Simulation summary

Task: estimate the r²SCAN+rVV10 result for a surface Si atom (bonded to 3 Si, and to Hf of the adsorbate; level with the adsorbate-free surface's top heavy atom) beside the adsorbed product of the step Si-H* + HfCl4 → Si-HfCl3* + HCl on H-terminated Si(100)-(2×1) (one H per dimer atom) (areal coverage of 0.85 per square nanometer) (remark: the product may have lower forms).
Answer: shortest bond length Si-Si 2.37 Å, longest bond length Si-Si 2.42 Å and bond length Si-Hf (to the adsorbate) 2.65 Å